{"compound": "Li2SeO4·H2O", "space_group": "P1", "method": "r2SCAN", "shear modulus G [GPa]": 16.6, "modulus of elasticity [GPa]": 42.9}